DFT results

Pca2₁ Hf0.5Zr0.5O2 with 6.25% Y on cation sites, compensated by vacancies on 1.56% of O sites, (111) film, in-plane biaxial strain -3%, a single quasi-random Hf15Zr15Y2O63 configuration by r2SCAN+rVV10 => ⟨Z*⟩ of Y 4.00 e, ⟨Z*⟩ of Hf 5.21 e, ⟨Z*⟩ of Zr 5.30 e, ⟨Z*⟩ of O -2.63 e